Simulation summary

crystal & case & theory & remark & molecular adsorption energy (negative if bound) [eV] \\
\hline
amorphous Al2O3 with 7.2 OH per 100 Å² of surface & Mo(C6H6)2 adsorbed on a full inhibitor layer of (dimethylamino)trimethylsilane (bound by SiMe3(NMe2) + H* → SiC3H9* + C2H7N; 2.7 per nm²), simulation cell cross-section 1.11 nm² & r2SCAN+rVV10 & not checked against measurements; a structure isn't fully relaxed; one patch of a glass that a learned potential made; the slab has a lower form & -0.63 \\
amorphous SiO2 with 4.1 OH per nm² & bis(cyclopentadienyl)dimethylhafnium adsorbed on a full inhibitor layer of acetic acid (bound by AcOH + OH* → C2H3O2* + H2O; 3.4 per nm²), 1.45 nm² cell & HSE06-D3(BJ)//r2SCAN+rVV10 & not checked against measurements; one patch of a glass that a learned potential made; the slab has a lower form & -0.80 \\
pristine (100) surface of TiN & bis(ethylcyclopentadienyl)ruthenium adsorbed on a full inhibitor layer of benzotriazole (bound by benzotriazole → C6H4N3* + ½ H2; 5.0 per nm²), less one molecule per cell,, simulation cell cross-section 1.78 nm² & rev-vdW-DF2//r2SCAN+rVV10 & not checked against measurements & -0.58 \\
NH2/NH-terminated amorphous Si3N4 (4.3 NH2/nm², 4.3 NH/nm²) & tricarbonyl(1,3-cyclohexadiene)ruthenium adsorbed on a full inhibitor layer of acetylacetone (enol) (bound by Hacac + NH2* → C5H7O2* + NH3; 3.4 per nm²), simulation cell cross-section 1.16 nm² & ωB97M-V//r2SCAN+rVV10 & not checked against measurements; one patch of a glass that a learned potential made; the slab has a lower form & -0.67 \\
pristine Mo(110) & MoOCl4 adsorbed on a full inhibitor layer of (dimethylamino)trimethylsilane (bound by SiMe3(NMe2) → SiC5H14N* + ½ H2; 2.0 per nm²), simulation cell cross-section 1.54 nm² & r2SCAN+rVV10 & not checked against measurements; the inhibitors move aside, over an unknown barrier & -3.45 \\
amorphous Ta2O5 with 4.7 OH per 100 Å² of surface & tetrakis(dimethylamido)hafnium adsorbed on a full inhibitor layer of trimethoxy(propyl)silane (bound by Si(nPr)(OMe)3 + H* → SiC5H13O2* + CH4O; 1.6 per nm²), simulation cell cross-section 1.27 nm² & optB88-vdW//r2SCAN+rVV10 & not checked against measurements; one patch of a glass that a learned potential made; the slab has a lower form & -1.19 \\
pristine Si0.5Ge0.5(100) with tilted dimers in a p(2×2) arrangement & SiCl4 adsorbed, simulation cell cross-section 1.22 nm² & optB88-vdW//r2SCAN+rVV10 & not checked against measurements; one random arrangement of the alloy & -0.56 \\
pristine W(110) & MoOCl4 adsorbed on a full inhibitor layer of (dimethylamino)trimethylsilane (bound by SiMe3(NMe2) → SiC5H14N* + ½ H2; 2.0 per nm²), simulation cell cross-section 1.48 nm² & optB88-vdW//r2SCAN+rVV10 & not checked against measurements; the inhibitors move aside, over an unknown barrier & -4.18 \\
Cu2O(100) with bridging OH at an areal density of 5.6/nm², standing in for copper's native oxide & tricarbonyl(trimethylenemethane)ruthenium adsorbed on a full inhibitor layer of 3-hexyne (bound by hexyne + H* → C6H11*; 2.8 per nm²), less one molecule per cell,, simulation cell cross-section 1.43 nm² & r2SCAN+rVV10 & not checked against measurements & -0.83 \\
pristine Ru(0001) & Hf(NO3)4 adsorbed on a full inhibitor layer of acetylacetone (enol) (bound by Hacac → C5H7O2* + ½ H2; 2.5 per nm²), simulation cell cross-section 1.57 nm² & optB88-vdW//r2SCAN+rVV10 & not checked against measurements; it binds more strongly between the inhibitors; the adsorbed precursor is ionized, so this holds only at about one per cell & -1.19 \\
pristine Co(0001) & isopropoxodimethylaluminium adsorbed, simulation cell cross-section 0.84 nm² & RPBE//r2SCAN+rVV10 & not checked against measurements & -0.03 \\
a-WO3 with 4.1 OH/nm² (W native oxide model) & MoCl5 adsorbed on a full inhibitor layer of (dimethylamino)trimethylsilane (bound by SiMe3(NMe2) + H* → SiC3H9* + C2H7N; 2.7 per nm²), less one molecule per cell,, simulation cell cross-section 1.46 nm² & r2SCAN+rVV10 & not checked against measurements; one patch of a glass that a learned potential made & -0.89 \\
amorphous TiO2 with 4.1 OH per 100 Å² of surface & (cyclopentadienyl)trimethoxohafnium adsorbed, simulation cell cross-section 1.46 nm² & rev-vdW-DF2//r2SCAN+rVV10 & not checked against measurements; one patch of a glass that a learned potential made & -1.87 \\
amorphous HfO2 with 6.7 OH per 100 Å² of surface & Mo(C6H6)2 adsorbed, simulation cell cross-section 1.19 nm² & optB88-vdW//r2SCAN+rVV10 & not checked against measurements; a structure isn't fully relaxed; one patch of a glass that a learned potential made & -1.24 \\
pristine Cu(111) & Mo(CO)6 adsorbed, simulation cell cross-section 0.88 nm² & r2SCAN+rVV10 & - & -0.66 \\
hydroxylated m-ZrO2(-111) with 4.5 × 10¹⁴ bridging OH/cm² & H2O adsorbed on a full inhibitor layer of butanal (bound by butanal + H* → C4H9O*; 3.0 per nm²), simulation cell cross-section 1.33 nm² & HSE06-D3(BJ)//r2SCAN+rVV10 & r2SCAN+rVV10 missed its lab check on layers' densities and losses & -1.21 \\
AlN(0001), with NH2 on three in four of the top Al atoms and NH3 on the rest & bis(dimethylamino)dimethylsilane adsorbed, 1.00 nm² cell & HSE06-D3(BJ)//r2SCAN+rVV10 & not checked against measurements; the polar slab has an unscreened field & -0.60 \\